Computed values

| compound | space group | case | theory | remark | result |
|---|---|---|---|---|---|
| the gas-phase reaction BH2(NEtMe) → BH2 + NEtMe | - | - | r2SCAN-D4//PBE0-D3(BJ) | not checked against measurements | reaction enthalpy for bond cleavage at 298 K 519.1 kJ/mol |
| 3C-SiC | F-43m | As on Si's site, charge +1, no free-carrier scattering, 1e20 defects/cm³ | PBEsol (partly with r2SCAN force constants) + T-matrix and Boltzmann transport | the same calculation in r2SCAN missed its lab check on dopants that give free carriers; the defect's scattering is probably a little low | average inverse relaxation time for phonon-defect scattering at 2 THz 0.24 ns⁻¹; average inverse relaxation time for phonon-defect scattering at 3 THz 1.6 ns⁻¹; average inverse relaxation time for phonon-defect scattering at 4 THz 7.9 ns⁻¹; average inverse relaxation time for phonon-defect scattering at 6 THz 150 ns⁻¹; average inverse relaxation time for phonon-defect scattering at 8 THz 95 ns⁻¹; average inverse relaxation time for phonon-defect scattering at 12 THz 46 ns⁻¹ |
| SrF2(111) | - | reaction SrH* + F* + H2(g) → SrH2* + HF(g) at a top Sr atom (originally bonded to 7 F), 1.29 nm² cell | RPBE//r2SCAN+rVV10 | not checked against measurements | ligand-uptake reaction energy 2.31 eV |
| (111) surface of silicon with one H atop every top-layer Si atom | - | etch step (*Si)3SiF + HCl(g) → (*Si)2SiClF + *SiH (HCl breaking the Si-Si back bond), cell area 1.15 nm² | rev-vdW-DF2//r2SCAN+rVV10 | not checked against measurements | adsorption energy E_ads prior to reaction, with negative values for exothermic adsorption -0.21 eV; ΔE_rxn (separated reactants → product) -0.13 eV |
| germanium-doped ZrO₂, antipolar orthorhombic phase (Pbca), dopant concentration 6.25% of cation sites | - | polar-phase (001) in-plane lattice, ε_∥ = -3%, this phase in its lowest-energy epitaxial orientation, single quasirandom Zr₃₀Ge₂O₆₄ supercell | r2SCAN+rVV10 | not checked against measurements | shortest pseudocubic lattice parameter 4.891 angstrom; middle pseudocubic lattice parameter 5.137 angstrom; longest cell edge in the pseudocubic setting 5.261 angstrom |
| β-Ga₂O₃ | No. 12 | H interstitial complexed with a F dopant on an O site (Hᵢ–F_O), charge 0, at a 3-fold site of O, C1 symmetry, atom: the defect's F, with 3 Ga and 1 H as neighbours | r²SCAN | - | highest single-atom vibrational wavenumber with all other atoms frozen 456 cm-1; single-atom vibrational frequency along the axis of intermediate stiffness with all other atoms frozen 288 cm-1; single-atom vibrational frequency in the softest direction with all other atoms frozen 214 cm-1 |
| Ga–O bond scission in Ga(OH)₂(H₂O)-OGa(OH)₂(H₂O), a molecular model of Ga₂O₃, via acidic hydrolysis with H₃O⁺ in water | - | 3 additional explicit water molecules, 1 M etchant, hydrolysis | LC-ωPBE-D3(BJ)/SMD//B3LYP-D4 | this method missed its lab check; the change with temperature is unreliable; the metal has fewer neighbors than in many solids, so may react far more easily than its film; the metal may hold too few waters; ωB97M-V's barriers on metals are below measured ones; forms with a further bridge, which can be much lower, were left out | per-bond log10 TST rate (rate in s⁻¹) for 1 M etchant at T = 80 °C 7.1; per-bond log10 TST rate (rate in s⁻¹) for 1 M etchant at T = 160 °C 5.9 |
| O3≡Si• dangling bond near the SiO₂/Si(001) interface | - | at a depth of 3.1 Å in amorphous SiO₂ from interface 1 | r²SCAN | one site in one model; one charge is only metastable; the same calculation in HSE06 missed its lab check | +1/0 trap level above the silicon valence band edge -0.15 eV; 0/-1 trap level above the silicon valence band edge 1.30 eV |